Task: estimate the PBE+D3(BJ) result for rock-salt ZnO.
Answer: unit cell dimension a 4.302 Å
When ZnO (Fm-3m) is measured, a = 4.27 Å (rock salt, 298 K, high-pressure phase, extrapolated to zero pressure, high-pressure X-ray diffraction).

Q: What does r²SCAN give for a neutral missing aluminum atom (VAl) in a sheet of AlCl₃ (supercell of 32 atoms)?
A: The thickness t measured between outermost atomic centres is 3.868 Å, the mean radial displacement of the defect's first coordination shell (positive outward) is -0.003 Å and the maximum change in position of a host atom is 0.732 Å.